First-principles data

crystal & case & method & remark & result \\
\hline
amorphous Si3N4 with 4.3 NH2 and 4.3 NH per nm² & reaction N-H* + GeH4 → N-GeH3* + H2, 1.16 nm² cell, gas at 10 Pa & transition-state theory on ωB97M-V//r2SCAN+rVV10 & r2SCAN+rVV10 missed its lab check on sticking probabilities; its edge-sharing tetrahedra may be unusually reactive; one patch of a glass that a learned potential made; the slab has a lower form & Arrhenius activation energy of the reaction from the adsorbed state (250 °C) 1.98 eV; log10 of the rate constant of the reaction from the adsorbed state in s⁻¹ (250 °C) -7.9; log10 of the reverse rate constant in s⁻¹ (250 °C) -7.4; log10 of the reaction probability per collision (250 °C) -19.8 \\
bare W(110) & reaction C7H5O* + H2O → benzaldehyde + OH* at a full inhibitor layer of benzaldehyde (bound by benzaldehyde → C7H5O* + ½ H2; 2.0 per nm²), 1.48 nm² cell, gas at 10 Pa & transition-state theory on r2SCAN+rVV10 & this method missed its lab check on layers' densities and losses; includes a rearrangement of the surface & Arrhenius activation energy of the reaction from the adsorbed state (250 °C) 0.38 eV; log10 of the prefactor of the reaction from the adsorbed state in s⁻¹ (250 °C) 12.8; log10 of the rate constant of the reaction from the adsorbed state in s⁻¹ (250 °C) 9.2 \\
clean (111) facet of Pt & reaction C5H14NSi* + H2 → SiMe3(NMe2) + H* at a full inhibitor layer of (dimethylamino)trimethylsilane (bound by SiMe3(NMe2) → SiC5H14N* + ½ H2; 1.8 per nm²), 1.67 nm² supercell, gas pressure 10 Pa & transition-state theory on r2SCAN+rVV10 & this method missed its lab check on layers' densities and losses & Arrhenius activation energy of the reaction from the adsorbed state (250 °C) 0.22 eV; log10 of the prefactor of the reaction from the adsorbed state in s⁻¹ (250 °C) 12.3; log10 of the rate constant of the reaction from the adsorbed state in s⁻¹ (250 °C) 10.2; log10 of the reverse rate constant in s⁻¹ (250 °C) 5.8; Arrhenius activation energy of desorption of the gaseous product (250 °C) 1.22 eV; log10 of the prefactor of desorption of the gaseous product in s⁻¹ (250 °C) 18.7 \\
clean (0001) facet of Ru & reaction [C2H3O2]* + HfCpCl3 → Cl* + [C2H3O2]Hf(C5H5)Cl2* (HfCpCl3 = trichloro(cyclopentadienyl)hafnium) at a full inhibitor layer of acetic acid (bound by AcOH → C2H3O2* + ½ H2; 7.6 per nm²), 1.57 nm² supercell, gas pressure 10 Pa & transition-state theory on optB88-vdW//r2SCAN+rVV10 & not checked against measurements; a higher saddle may lie on the way; with estimated vibrations & Arrhenius activation energy of the reaction from the adsorbed state (250 °C) 2.42 eV; log10 of the rate constant of the reaction from the adsorbed state in s⁻¹ (250 °C) -11.5; log10 of the reaction probability per collision (250 °C) -25.0 \\
amorphous HfO$_2$ with 6.7 OH/nm² & reaction O-H* + HfCp2Cl2 → O-Hf(C5H5)2Cl* + HCl (HfCp2Cl2 = dichlorobis(cyclopentadienyl)hafnium) at a full inhibitor layer of (dimethylamino)trimethylsilane (bound by SiMe3(NMe2) + H* → SiC3H9* + C2H7N; 2.5 per nm²), 1.19 nm² supercell, gas pressure 10 Pa & transition-state theory on rev-vdW-DF2//r2SCAN+rVV10 & not checked against measurements; one patch of a glass that a learned potential made; with estimated vibrations & Arrhenius activation energy of the reaction from the adsorbed state (250 °C) 1.86 eV; log10 of the rate constant of the reaction from the adsorbed state in s⁻¹ (250 °C) -4.5; log10 of the reaction probability per collision (250 °C) -19.5 \\
amorphous SiO$_2$ with 4.1 OH/nm² & reaction O-[C3H9Si]* + MoF6 → O-MoF5* + [C3H9Si]F at a full inhibitor layer of (dimethylamino)trimethylsilane (bound by SiMe3(NMe2) + H* → SiC3H9* + C2H7N; 2.8 per nm²), 1.45 nm² supercell, gas pressure 10 Pa & transition-state theory on optB88-vdW//r2SCAN+rVV10 & not checked against measurements; one patch of a glass that a learned potential made; the slab has a lower form; with estimated vibrations & Arrhenius activation energy of the reaction from the adsorbed state (400 °C) 1.85 eV; log10 of the rate constant of the reaction from the adsorbed state in s⁻¹ (400 °C) -1.5; log10 of the reverse rate constant in s⁻¹ (400 °C) -1.6; log10 of the reaction probability per collision (400 °C) -14.6 \\
bare Mo(110) & reaction [O]* + Mo(CO)6 → [O]Mo(CO)5* + CO at a full inhibitor layer of butanoic acid (bound by nPrCOOH → C4H7O* + O* + ½ H2; 3.9 per nm²), 1.54 nm² cell, gas at 10 Pa & transition-state theory on optB88-vdW//r2SCAN+rVV10 & not checked against measurements; an unconfirmed saddle; with estimated vibrations & Arrhenius activation energy of the reaction from the adsorbed state (250 °C) 1.79 eV; log10 of the rate constant of the reaction from the adsorbed state in s⁻¹ (250 °C) -8.3; log10 of the reverse rate constant in s⁻¹ (250 °C) 6.5; log10 of the reaction probability per collision (250 °C) -19.8 \\
Si0.5Ge0.5(100), with OH on each dimer's Si and H on its Ge, on alternate sides of the row & reaction aniline → NHPh* + H* (by N-H scission, opening one of the surface's Si-Ge bonds), 1.22 nm² cell, gas at 10 Pa & transition-state theory on rev-vdW-DF2//r2SCAN+rVV10 & this method missed its lab check on sticking probabilities; a higher saddle may lie on the way; one random arrangement of the alloy & Arrhenius activation energy of the reaction from the adsorbed state (250 °C) 0.92 eV; log10 of the rate constant of the reaction from the adsorbed state in s⁻¹ (250 °C) 3.2; log10 of the reverse rate constant in s⁻¹ (250 °C) 2.7; log10 of the forward rate per site in s⁻¹, ignoring the reverse reaction (250 °C) -4.1 \\
amorphous Al$_2$O$_3$ with 7.2 OH/nm² & reaction [C2H5O]* + Mo(PhEt)2 → [C2H5O]Mo(PhEt)* + PhEt (Mo(PhEt)2 = bis(ethylbenzene)molybdenum) at a full inhibitor layer of ethanol (bound by EtOH + OH* → C2H5O* + H2O; 5.4 per nm²), 1.11 nm² supercell, gas pressure 10 Pa & transition-state theory on rev-vdW-DF2//r2SCAN+rVV10 & not checked against measurements; an unconfirmed saddle; crowded by its periodic images; one patch of a glass that a learned potential made; the slab has a lower form; with estimated vibrations & Arrhenius activation energy of the reaction from the adsorbed state (250 °C) 2.88 eV; log10 of the rate constant of the reaction from the adsorbed state in s⁻¹ (250 °C) -15.5 \\
adsorbate-free Si(100) with p(2×2) dimer buckling & reaction SiH3Cl → SiH3* + Cl*, 1.18 nm² supercell, gas pressure 10 Pa & transition-state theory on optB88-vdW//r2SCAN+rVV10 & r2SCAN+rVV10 missed its lab check on sticking probabilities; a lower path may exist; with estimated vibrations & Arrhenius activation energy of the reaction from the adsorbed state (250 °C) 0.23 eV; log10 of the rate constant of the reaction from the adsorbed state in s⁻¹ (250 °C) 9.6; log10 of the reverse rate constant in s⁻¹ (250 °C) -6.7; log10 of the reaction probability per collision (250 °C) -1.5 \\
O-terminated TiN(111) with 1 ML O on the sites of the next N layer and H on 1/3 of the O atoms & reaction O-H* + Si(nPr)(OMe)3 → O-Si(nPr)(OMe)2* + MeOH (Si(nPr)(OMe)3 = trimethoxy(propyl)silane), 0.93 nm² supercell, gas pressure 10 Pa & transition-state theory on optB88-vdW//r2SCAN+rVV10 & r2SCAN+rVV10 missed its lab check on sticking probabilities; includes a surface proton's move & Arrhenius activation energy of the reaction from the adsorbed state (250 °C) 0.94 eV; log10 of the rate constant of the reaction from the adsorbed state in s⁻¹ (250 °C) 0.4 \\
amorphous Ta$_2$O$_5$ with 4.7 OH/nm² & reaction O-H* + MoO2Cl2 → O-MoO2Cl* + HCl at a full inhibitor layer of trimethoxy(propyl)silane (bound by Si(nPr)(OMe)3 + H* → SiC5H13O2* + CH4O; 1.6 per nm²), 1.27 nm² supercell, gas pressure 10 Pa & transition-state theory on HSE06-D3(BJ)//r2SCAN+rVV10 & not checked against measurements; one patch of a glass that a learned potential made; the slab has a lower form; with estimated vibrations & Arrhenius activation energy of the reaction from the adsorbed state (400 °C) 0.68 eV; log10 of the rate constant of the reaction from the adsorbed state in s⁻¹ (400 °C) 8.1; log10 of the reverse rate constant in s⁻¹ (400 °C) 10.4; log10 of the reaction probability per collision (400 °C) -1.9 \\
bare Cu(111) & reaction HfCp2Me2 → Hf(C5H5)2Me* + Me* (HfCp2Me2 = bis(cyclopentadienyl)dimethylhafnium), 0.88 nm² cell, gas at 10 Pa & transition-state theory on optB88-vdW//r2SCAN+rVV10 & r2SCAN+rVV10 missed its lab check on sticking probabilities; a lower path may exist; with estimated vibrations & Arrhenius activation energy of the reaction from the adsorbed state (250 °C) 0.96 eV; log10 of the rate constant of the reaction from the adsorbed state in s⁻¹ (250 °C) 2.3; log10 of the reverse rate constant in s⁻¹ (250 °C) 5.7; log10 of the forward rate per site in s⁻¹, ignoring the reverse reaction (250 °C) -3.3 \\
hydroxylated monoclinic ZrO$_2$(-111) with 4.5 bridging OH nm⁻² & reaction Ru(tmm)(CO)3 → Ru(tmm)(CO)2* + CO (Ru(tmm)(CO)3 = tricarbonyl(trimethylenemethane)ruthenium) at a full inhibitor layer of (dimethylamino)trimethylsilane (bound by SiMe3(NMe2) + H* → SiC3H9* + C2H7N; 3.0 per nm²), less one molecule per cell,, 1.33 nm² supercell, gas pressure 10 Pa & transition-state theory on optB88-vdW//r2SCAN+rVV10 & not checked against measurements; an unconfirmed saddle; with estimated vibrations & Arrhenius activation energy of the reaction from the adsorbed state (250 °C) 1.92 eV; log10 of the rate constant of the reaction from the adsorbed state in s⁻¹ (250 °C) -5.7; log10 of the reverse rate constant in s⁻¹ (250 °C) 11.1; log10 of the reaction probability per collision (250 °C) -13.9 \\
model native oxide of Cu: Cu$_2$O(100), bridging OH coverage 5.6 per nm² & reaction O-H* + CoCp2 → O-Co(C5H5)* + CpH (CoCp2 = bis(cyclopentadienyl)cobalt), 1.43 nm² supercell, gas pressure 10 Pa & transition-state theory on r2SCAN+rVV10 & this method missed its lab check on sticking probabilities; a spin crossing wasn't calculated & Arrhenius activation energy of the reaction from the adsorbed state (250 °C) 1.07 eV; log10 of the prefactor of the reaction from the adsorbed state in s⁻¹ (250 °C) 11.6; log10 of the rate constant of the reaction from the adsorbed state in s⁻¹ (250 °C) 1.3; log10 of the reverse rate constant in s⁻¹ (250 °C) 8.4; log10 of the reaction probability per collision (250 °C) -9.0 \\
amorphous TiO$_2$ with 4.1 OH/nm² & reaction Ru(chd)(CO)3 → Ru(chd)(CO)2* + CO (Ru(chd)(CO)3 = tricarbonyl(1,3-cyclohexadiene)ruthenium), 1.46 nm² supercell, gas pressure 10 Pa & transition-state theory on optB88-vdW//r2SCAN+rVV10 & r2SCAN+rVV10 missed its lab check on sticking probabilities; a lower path may exist; one patch of a glass that a learned potential made & Arrhenius activation energy of the reaction from the adsorbed state (250 °C) 1.72 eV; log10 of the rate constant of the reaction from the adsorbed state in s⁻¹ (250 °C) -3.4; log10 of the reverse rate constant in s⁻¹ (250 °C) 8.6; log10 of the reaction probability per collision (250 °C) -11.8 \\